DFT results

tetragonal Cs2Pb2Cl3Br3 in P4mm, No. 99 was studied in PET-OMat-S (machine-learned potential), where its volume equals 40.8 Å³/atom.